First-principles data

Task: estimate the r2SCAN result for Ta4FeP (P4/mcc, #124).
Answer: N(E) within ~0.4 eV of EF 0.747 states/eV per atom